Crystal & System & Method & Remark & Core-level In 3d binding-energy shift (relative to its element's mean in the defect-free film) [eV] \\
\hline
amorphous InGaZnO4 & In atom (with a share of the trapped electrons; neighbours O at 2.06, 2.31, 2.31 and 2.38 Å; nearest metal Zn at 2.86 Å; 1.63 Å from the defect) at an O vacancy (charge 0; the missing O was bonded to 3 In and 1 Zn; nearest metals Zn at 1.6 Å, In at 1.6 Å, In at 2.3 Å, In at 2.5 Å and Ga at 3.6 Å) & HSE06 ΔSCF on r2SCAN geometries & not checked against measurements; a learned potential made the glass & 0.07 \\
In-Ga-Zn oxide (amorphous, 3:1:2 metal atomic ratio) & In atom (with a share of the trapped electrons; neighbours O at 2.15, 2.15, 2.20 and 2.54 Å; nearest metal Ga at 2.84 Å; 1.81 Å from the defect) at an O vacancy (charge 0; the missing O was bonded to 2 In and 1 Ga; nearest metals Ga at 1.5 Å, In at 1.8 Å, In at 2.5 Å, Ga at 3.4 Å and Zn at 3.5 Å) & r2SCAN ΔSCF & not checked against measurements; a learned potential made the glass & 0.03 \\